Computed values

According to EV93, CaAg2SiTe4 (I-42m) has a calculated band gap of 1.50 eV.

According to HISS, BaSrTa4O12 (P2/m) has a calculated band gap of 5.39 eV.

At the r²SCAN level, Ga4AlSb3As2 (Imm2) shows a calculated band gap of 0.48 eV.

According to r²SCAN, TiNbGe (P-62m) has a calculated band gap of 0.00 eV.

At the r²SCAN level, RbAgSe (P4/nmm) (constrained to the RbNaSe lattice) shows a calculated band gap of 0.94 eV.

According to HSE06, NbZrCN (Pmm2) has a calculated band gap of 0.00 eV.

According to PBEsol, BiTeF (P63mc) (ε_biax = +2% in the (0001) plane) has a calculated band gap of 0.88 eV.

According to HSE03, ZrMoSe3Te (P3m1) ((0001) biaxial strain, ε∥ = +1%, ε⊥ = 0) has a calculated band gap of 0.00 eV.

At the r²SCAN level, Mg2C3 (C2/m) (+2.4% uniaxial deformation along [001]) shows a calculated band gap of 1.57 eV.

According to RS-DDH, Sr5MgO6 (C2/m) (ε_biax = +3% in the (100) plane) has a calculated band gap of 5.64 eV.

At the HSE06+D3(BJ) level, GeInSbSe (P3m1) (constrained to the GeGaSbSe lattice) shows a calculated band gap of 0.23 eV.

At the HSE06+D3 level, HfS3 (P21/m) (+3% uniaxial deformation along [100]) shows a calculated band gap of 1.87 eV. As measured, unstrained HfS3 (ZrSe3 type, P21/m) has an optical gap of 1.95 eV (diffuse reflectance spectroscopy).

At the HSE06 level, BaSr2CaO4 (Cmmm) shows a calculated band gap of 4.21 eV.

At the r2SCAN+D3(BJ) level, B2Cl3I3 (Pm) (at 4.5 GPa) shows a calculated band gap of 2.67 eV.

According to HSE12, SrMgAuGa (R3m) has a calculated band gap of 0.00 eV.

At the HSE06 level, Zn2Sn2S3Se (Cm) shows a calculated band gap of 1.57 eV.

At the LDA level, Na2TlInBr4 (P2/m) (-3% uniaxial deformation along [100]) shows a calculated band gap of 2.07 eV.

According to HSE06, TaAu3 (P4/nmm) has a calculated band gap of 0.00 eV.

According to revM06, CuInSiS4 (I-4) (+1% biaxial strain in the (001) plane, other dimensions held) has a calculated band gap of 4.37 eV.

At the r²SCAN level, SnPbSi2O8 (Cmmm) shows a calculated band gap of 1.60 eV.

At the HSE06 level, MoN2 (P-6m2) (ε_biax = +2.25% in the (0001) plane) shows a calculated band gap of 1.14 eV.

At the HSE06 level, Ga4Al3NSb6 (R3m) shows a calculated band gap of 0.00 eV.

At the PBEsol level, VWAuPt (Pmmm) (constrained to the VWRhPt lattice) shows a calculated band gap of 0.00 eV.

According to HISS, ZnAsP (Cm) has a calculated band gap of 0.00 eV.